With DFT (LDA), we obtain for MoZr3N4 (Cmmm) (at 12 GPa) a mean density of states in a window of roughly ±0.2 eV centred on E_F of 0.307 states/eV per atom.
With DFT (r2SCAN), we obtain for nickel disilicide (NiSi2) (Fm-3m) a mean density of states in a window of roughly ±0.2 eV centred on E_F of 0.272 states/eV per atom and a mean magnitude of the group velocity on the Fermi surface of 7.216 10⁵ m/s.